DFT results

Within r2SCAN+rVV10, Mn3Re2Cl14 (C2, monoclinic) is found to have a density of 3.98 g/cm³, a formation energy ΔEcp relative to the most competing phases of 7 meV atom⁻¹ and a cohesive energy of the solid of 3.61 eV atom⁻¹.
Within r2SCAN+rVV10, La2MoN4 (P2_1, monoclinic) is found to have a density of 6.02 g/cm³ and a cohesive energy of the solid of 6.11 eV atom⁻¹.
Sr2LaCu6 (P6/mmm) was studied in r2SCAN, where its density equals 5.95 g/cm³, its cohesive energy of the solid equals 3.50 eV atom⁻¹ and its DOS(EF) equals 0.622 per eV per atom.
Within r2SCAN+rVV10, Tl2ReCl6 (Fm-3m, cubic) is found to have a density of 5.81 g/cm³, a formation energy ΔEcp relative to the most competing phases of -108 meV atom⁻¹ and a cohesive energy of the solid of 3.45 eV atom⁻¹.
cotunnite (PbCl2) (Pnma, orthorhombic) was studied in r2SCAN+rVV10, where its density equals 5.97 g/cm³, its formation energy ΔEcp relative to the most competing phases equals -754 meV atom⁻¹ and its cohesive energy of the solid equals 3.37 eV atom⁻¹. Measurements on PbCl2 (Pnma) find a density of 5.98 g/cm³ (orthorhombic, 298 K) and a cohesive energy of 2.7 eV per atom.
Within r2SCAN, KLi2Bi (Fm-3m, cubic) is found to have a density of 4.41 g/cm³, a formation energy ΔEcp relative to the most competing phases of 62 meV atom⁻¹ and a cohesive energy of the solid of 2.12 eV atom⁻¹.
ScNiSn (P-62m) was studied in r2SCAN, where its density equals 7.02 g/cm³, its cohesive energy of the solid equals 4.63 eV atom⁻¹ and its DOS(EF) equals 0.29 per eV per atom.
IrTe6Br3 (R-3c) was studied in r2SCAN+D4, where its density equals 5.70 g/cm³ and its formation energy ΔEcp relative to the most competing phases equals 42 meV atom⁻¹.